Simulation summary

GGA-PBEsol predicts that the lithium copper tantalum oxide LiCuTa2O6 (No. 146) has a hole mass (harmonic mean over directions) of 3.251 m_e.
GGA-PBE gives Ga3Al3As2Sb4 (No. 8) (under biaxial strain of -0.8% in the (100) plane) a hole mass (harmonic mean over directions) of 0.140 m_e.
GGA-PBE gives Cs2Na2Sb2O5 (No. 8) a hole mass (harmonic mean over directions) of 2.634 m_e.
r²SCAN predicts that Na2Si2O5 (sodium disilicate) (No. 37) (under biaxial strain of +0.5% in the (001) plane) (remark: doubtful) has a hole mass (harmonic mean over directions) of 3.878 m_e.
GGA-PBE predicts that cubic Ba2BiTaO6 (Fm-3m) has a hole mass (harmonic mean over directions) of 0.373 m_e.
LDA predicts that GeBi3SbTe7 (No. 156) has a hole mass (harmonic mean over directions) of 0.081 m_e.
GGA-PBE predicts that α-lead fluoride (under biaxial strain of -1% in the (010) plane) has a hole mass (harmonic mean over directions) of 1.604 m_e.
rev-vdW-DF2 predicts that Mg4GeSiO8 (No. 156) (uniaxial strain ∥ [0001]: +0.8%) has a hole mass (harmonic mean over directions) of 2.833 m_e.
GGA-PBEsol gives BiSi2NbO8 (I-4m2) (+1.5% uniaxial strain along [001]) a hole mass (harmonic mean over directions) of 0.525 m_e, an energy relative to the unstrained cell of 2.863 meV/atom and a uniaxial stress, positive in tension of 5.163 GPa.
GGA-PBEsol gives SnGe3Si2N8 (No. 6) (remark: doubtful) a hole mass (harmonic mean over directions) of 1.647 m_e.
SCAN predicts that Y2LuScO6 (P-6m2) has a hole mass (harmonic mean over directions) of 1.123 m_e.
GGA-PBE predicts that BiAlO3 (R32) has a hole mass (harmonic mean over directions) of 0.956 m_e.
optB88-vdW gives Zr2TiSiO8 (No. 65) a hole mass (harmonic mean over directions) of 1.968 m_e.
GGA-PBEsol gives β-silicon carbide (uniaxial strain ∥ [001]: +1.2%) (remark: doubtful) a hole mass (harmonic mean over directions) of 0.512 m_e. In the lab, unstrained SiC (3C, F-43m) shows a hole mass of 0.45 m_e.
GGA-PBE gives the scandium indium oxide ScInO3 (No. 8) (remark: doubtful) a hole mass (harmonic mean over directions) of 2.671 m_e.
mBJ predicts that Mg2HgPAs (P3m1) has a hole mass (harmonic mean over directions) of 0.269 m_e.
GGA-PBE gives the magnesium zinc oxide MgZn4O5 (No. 160) (under 20 GPa pressure) a hole mass (harmonic mean over directions) of 0.611 m_e.
GGA-PBEsol gives Cs2Pb2Cl3Br3 (No. 115) (under biaxial strain of +2% in the (001) plane) a hole mass (harmonic mean over directions) of 0.172 m_e, an energy relative to the unstrained cell of 4.971 meV/atom and a mean in-plane stress, positive in tension of 1.055 GPa.
GGA-PBEsol predicts that the magnesium lanthanum titanium oxide MgLa2TiO6 (No. 14) (remark: doubtful) has a hole mass (harmonic mean over directions) of 1.143 m_e.
r²SCAN predicts that Ga5BN6 (R3) has a hole mass (harmonic mean over directions) of 0.588 m_e.
GGA-PBEsol predicts that the scandium indium gallium oxide Sc2InGaO6 (No. 146) (under biaxial strain of -1% in the (11-20) plane) (remark: doubtful) has a hole mass (harmonic mean over directions) of 1.877 m_e.
GGA-PBE predicts that Ge2N2O (No. 44) (uniaxial strain ∥ [010]: -1.5%) has a hole mass (harmonic mean over directions) of 1.365 m_e, an energy relative to the unstrained cell of 1.531 meV/atom and a uniaxial stress, positive in tension of -2.196 GPa.
PBE+D3(BJ) predicts that the cadmium zinc chloride CdZnCl4 (No. 12) (remark: doubtful) has a hole mass (harmonic mean over directions) of 1.404 m_e.
r²SCAN gives the cesium lutetium bromide Cs3LuBr6 (No. 225) (under 1.5 GPa pressure) (remark: doubtful) a hole mass (harmonic mean over directions) of 2.372 m_e.
GGA-PBEsol predicts that the strontium lead hafnium oxide SrPbHf2O6 (No. 25) (remark: doubtful) has a hole mass (harmonic mean over directions) of 1.690 m_e.
GGA-PBEsol predicts that NaAgH2O2 (No. 28) (under biaxial strain of -1.2% in the (010) plane) (remark: doubtful) has a hole mass (harmonic mean over directions) of 2.692 m_e.
r2SCAN+D3(BJ) gives In5P2As3 (No. 44) a hole mass (harmonic mean over directions) of 0.084 m_e.
GGA-PBE gives the indium gallium aluminum oxide InGaAl2O6 (No. 8) (uniaxial strain ∥ [100]: +1%) (remark: doubtful) a hole mass (harmonic mean over directions) of 3.697 m_e.
GGA-PBEsol predicts that Li5AgO2S (No. 123) (uniaxial strain ∥ [100]: +0.75%) has a hole mass (harmonic mean over directions) of 1.129 m_e, an energy relative to the unstrained cell of 0.108 meV/atom and a uniaxial stress, positive in tension of 0.659 GPa.
GGA-PBE predicts that Cs2HBr (No. 123) has a hole mass (harmonic mean over directions) of 1.304 m_e.
TPSS gives Hf2N2Se (No. 164) a hole mass (harmonic mean over directions) of 0.385 m_e.
revTPSS predicts that AgLi3H8N4 (No. 82) (under biaxial strain of +1.5% in the (001) plane) (remark: doubtful) has a hole mass (harmonic mean over directions) of 2.551 m_e.